DFT results

Formula & Case & Theory & Remark & Result \\
\hline
Al$_{0.75}$Sc$_{0.25}$N in the zinc blende structure with beryllium occupying 8.33% of the cation sites and oxygen 8.33% of the anion sites & σ = 0, single SQS configuration, Al$_{32}$Sc$_{12}$Be$_4$N$_{44}$O$_4$ & r2SCAN+rVV10 & not checked against measurements & lattice parameter a 4.460 Å \\
B-Gd co-doped h-BN-like AlN (4.17% B, 4.17% Gd of cation sites), constrained to be planar & σ = 0, single SQS configuration, Al$_{44}$B$_2$Gd$_2$N$_{48}$ & PBEsol & not checked against measurements & lattice parameter a 3.295 Å; c-axis length 4.259 Å \\